LiInSnSe4 (space group I-4) by r2SCAN+rVV10 => magnetization M 0.00 μ_B/atom
sodium cuprate(III) (space group C2/m) by HSE06 => magnetization M 0.00 μ_B/atom
Pb5Te3I4 (space group P-1) by r2SCAN+rVV10 => magnetization M 0.00 μ_B/atom
NH4I (space group P4/nmm) by rev-vdW-DF2 => magnetization M 0.00 μ_B/atom
Sc2HfN (space group P6_3/mmc) by r²SCAN => magnetization M 0.00 μ_B/atom
Th2IrReI2 (space group R3m) by r²SCAN (remark: the magnetic order is undecided) => magnetization M 0.07 μ_B/atom
PbTh2ON (space group I-4m2) by r²SCAN => magnetization M 0.00 μ_B/atom
Y2InTe6 (space group I4/mmm) by vdW-DF-cx => magnetization M 0.00 μ_B/atom
NaMo2S4 (space group R-3m) by PBEsol => magnetization M 0.00 μ_B/atom
Na3RhSi (space group P4/mmm) by r²SCAN => magnetization M 0.00 μ_B/atom
CdVO3Cl (space group Pnma) by r²SCAN => magnetization M 0.00 μ_B/atom
Cs2B4O7 (space group P-1) by r2SCAN+rVV10 => magnetization M 0.00 μ_B/atom